First-principles data

formula & space group & case & theory & remark & result \\
\hline
Ba3SrTi4O12 & I4mm & O vacancy, site 8c at 0.25 0.25 0.48 & r2SCAN with HSE06 band edges & further charges may be stable; By its imaginary polar vibration the perfect crystal would distort at 0 K, and these numbers are for the undistorted form & transition level above valence band (+2/+1) 3.26 eV; transition level below conduction band (+2/+1) 0.07 eV \\
Ca5Ge2N6 & #12 & neutral Ca vacancy defect, 4h site at (0, 0.25, 0.5), Ca-rich conditions & DFT-r2SCAN & - & formation energy 5.4 eV \\
Hf(S0.6295Se0.3705)2 & #164 & randomly mixed alloy & r2SCAN+rVV10 & - & volume 24 Å³ per atom \\
Pb2Ti3O8(31-1) slab & #12 & O termination above O and Ti, from the bulk band edges & r2SCAN+rVV10 & - & ionization energy 5.7 eV \\
barium disulfide & #15 & substitutional F on the S site & DFT-HSE06 & - & transition level above valence band (+1/-1) 1.09 eV; transition level below conduction band (+1/-1) 1.62 eV \\
HfO2 & Pca21 & F on O's site next to La on Hf's site & DFT-r2SCAN & the host may rearrange around F_O–La_Hf(+2) & transition level above valence band (+2/+1) -0.12 eV \\
MgB4 & Pnma & (101) surface, ending in B over Mg & DFT-r2SCAN & - & surface energy 2.1 J/m² \\
silicon pyrophosphate(10-10) slab & #176 & 2 O (out of P2O3) termination above P2O (out of P2O3) and 2 O & DFT-r2SCAN & - & outer atoms move out from slab middle (O) 0.11 Å \\